ZrMn6Ge6 [P6/mmm, hexagonal] by r²SCAN => formation energy from the elements -0.28 eV/atom
Cu3HfTe4(100) surface [P-43m, cubic] by r²SCAN => electron work function 4.95 eV